Task: estimate the DFT (PBEsol) result for NbAlN2 (P-3m1) ((0001) in-plane biaxial strain of -2.4%) (remark: doubtful).
Answer: average Fermi velocity 4.518 10⁵ m/s

Q: What does PET-OMat-S+D3(BJ) (machine-learned potential) give for HgZnS2 (P3m1) (-1% uniaxial strain along [11-20])?
A: The atomic volume is 22 Å³ per atom.

Q: What does DFT-LDA give for CuAu-ordered InGaSb2 ((001) in-plane biaxial strain of -0.5%) (remark: without LO-TO splitting)?
A: The ω_max(Γ) is 210 cm^-1.

Task: estimate the rev-vdW-DF2 result for TiSi2O6 (C222) (pressurized to 4 GPa) (remark: doubtful).
Answer: electron effective mass 2.87 m0